Calculated properties

Q: What does r2SCAN give for substitutional Cu on the Sc sublattice at the Al3Sc(111)/N-terminated wurtzite AlN(000-1) coincidence interface (substituting for Sc 3.5 Å from the interface plane, one solute atom per 1.16 nm², matched at 4:13 surface cells, rotated by 13.9°, AlN strained by 3.2% and 3.2%) (remark: not checked against measurements; an idealized interface, with no sites tried inside the AlN; the solute relaxes over 1 Å off that site)?
A: The segregation energy E_seg (zero: solute substituting in bulk Al3Sc, negative: bound) is -0.50 eV.